Computed values

- tetragonal Cu$_2$BeGeTe$_4$ (space group I-4): r2SCAN meta-GGA bulk modulus B 57 GPa
- tetragonal Ba$_3$TiS$_5$ (space group I4/mcm): r2SCAN meta-GGA bulk modulus B 42 GPa
- tetragonal Tl$_2$CdSnS$_4$ (space group I-42m): r2SCAN+rVV10 bulk modulus B 34 GPa
- monoclinic SnV$_3$O$_9$ (space group Cc): r2SCAN+U bulk modulus B 40 GPa
- tetragonal TlCa$_4$O$_5$ (space group I4/m): r2SCAN+rVV10 bulk modulus B 116 GPa
- YSCl (space group Pmmn): r2SCAN+rVV10 bulk modulus B 31 GPa
- orthorhombic NiPdSi$_2$ (space group Pmc2$_1$): r2SCAN meta-GGA bulk modulus B 172 GPa
- Ti3P-type Nb3Si (space group P42/n): r2SCAN meta-GGA bulk modulus B 190 GPa
- HfTaB4 (space group P6/mmm): r2SCAN meta-GGA bulk modulus B 286 GPa
- orthorhombic BaGd$_2$Se$_4$ (space group Pnma): r2SCAN meta-GGA bulk modulus B 52 GPa
- trigonal BaMg$_2$Sb$_2$ (space group P-3m1): r2SCAN+U bulk modulus B 40 GPa
- triclinic NiV$_2$O$_4$(SeO$_3$)$_2$ (space group P-1): r2SCAN+U bulk modulus B 70 GPa
- orthorhombic SrB$_2$O$_4$ (space group Pbcn): r2SCAN meta-GGA bulk modulus B 76 GPa
- B2 LuZn (space group Pm-3m): r2SCAN meta-GGA bulk modulus B 75 GPa
- hexagonal BaIn$_2$P$_2$ (space group P6$_3$/mmc): r2SCAN+rVV10 bulk modulus B 55 GPa
- YCrB4 (space group Pbam): r2SCAN meta-GGA bulk modulus B 203 GPa